- hydrogen-terminated silicon (111) surface (one H per topmost atom) after replacing 0.9 hydrogen atoms per square nanometer with chlorine, recoil ejection of Cl from the surface, kick along the outward normal to the Cl atom, which has 1 Cl-Si bond to the surface and is outermost, 1.15 nm² cell at 0 K: PBEsol on r²SCAN geometries (remark: the same calculation in r2SCAN missed its lab check on differences between elements' cohesive energies) unrelaxed removal energy of neutral Cl (all atoms fixed) 4.43 eV